{"compound": "gas-phase dissociative electron attachment e⁻ + MoCl3(NMe2) → MoCl2(NMe2)⁻ + Cl", "method": "r2SCAN-D4//ωB97X-D3(BJ)", "remark": "not checked against measurements", "thermodynamic energy threshold E_thr at 0 K [eV]": 2.41}
{"compound": "gas-phase dissociative electron attachment e⁻ + Et2S2 → CH3CHSSCH2CH3 + H⁻", "system": "parent molecule: diethyl disulfide", "method": "B2GP-PLYP-D3(BJ)//ωB97X-D3(BJ)", "remark": "not checked against measurements", "thermodynamic energy threshold E_thr at 0 K [eV]": 3.40}
{"compound": "gas-phase ion-pair formation e⁻ + SnH(OMe) → SnH⁺ + OCH3⁻ + e⁻", "method": "ωB97M-V//ωB97X-D3(BJ)", "remark": "not checked against measurements", "thermodynamic energy threshold E_thr at 0 K [eV]": 9.02}
{"compound": "gas-phase dissociative electron attachment e⁻ + Cu(OMe)2 → Cu(OMe) + OCH3⁻", "method": "PBE0-D3(BJ)//ωB97X-D3(BJ)", "remark": "not checked against measurements; the double hybrid and the other functionals disagree", "thermodynamic energy threshold E_thr at 0 K [eV]": 1.23}
{"compound": "electron-attachment-induced dissociation of gaseous CS into S⁻ and a neutral carbon atom", "method": "CCSD(T)//ωB97X-D3(BJ)", "remark": "not checked against measurements", "thermodynamic energy threshold E_thr at 0 K [eV]": 5.22}
{"compound": "electron-induced dipolar dissociation of gaseous RuHCl into H⁻ and RuCl⁺", "method": "r2SCAN-D4//ωB97X-D3(BJ)", "remark": "not checked against measurements; a ground state's spin is unsure", "thermodynamic energy threshold E_thr at 0 K [eV]": 9.95}
{"compound": "the gas-phase ion-pair formation e⁻ + GaMe2(dmp) → GaMe2⁻ + dmp⁺ (rearranged) + e⁻", "system": "dmp: 3-dimethylaminopropyl", "method": "B2GP-PLYP-D3(BJ)//ωB97X-D3(BJ)", "remark": "not checked against measurements", "thermodynamic energy threshold E_thr at 0 K [eV]": 7.86}
{"compound": "gas-phase dissociative ionization e⁻ + Cu(acac)(C2H4) → Cu(acac) + C2H4⁺ + 2 e⁻", "system": "acac: acetylacetonato", "method": "ωB97M-V//ωB97X-D3(BJ)", "remark": "not checked against measurements", "thermodynamic energy threshold E_thr at 0 K [eV]": 11.73}
{"compound": "electron-induced dipolar dissociation of gaseous Si₂H₅Cl into Cl⁻ and Si₂H₅⁺", "system": "parent molecule: chlorodisilane", "method": "CCSD(T)//ωB97X-D3(BJ)", "remark": "not checked against measurements", "thermodynamic energy threshold E_thr at 0 K [eV]": 8.59}
{"compound": "gas-phase DEA pathway of TeH(SiH₃) with TeH⁻ as the ionic fragment and SiH₃ as the neutral fragment", "method": "PBE0-D3(BJ)//ωB97X-D3(BJ)", "remark": "not checked against measurements", "thermodynamic energy threshold E_thr at 0 K [eV]": 0.64}
{"compound": "gas-phase dissociative ionization e⁻ + Rh(hfac)(cod) → Rh(cod)⁺ + hfac + 2 e⁻", "system": "cod: 1,5-cyclooctadiene, hfac: hexafluoroacetylacetonato", "method": "ωB97M-V//ωB97X-D3(BJ)", "remark": "not checked against measurements", "thermodynamic energy threshold E_thr at 0 K [eV]": 10.65}
{"compound": "gas-phase ion-pair process e⁻ + Sn(NH₂)₄ → Sn(NH₂)₃⁺ + NH₂⁻ + e⁻", "method": "CCSD(T)//ωB97X-D3(BJ)", "remark": "not checked against measurements; a structure keeps a stray imaginary mode", "thermodynamic energy threshold E_thr at 0 K [eV]": 9.08}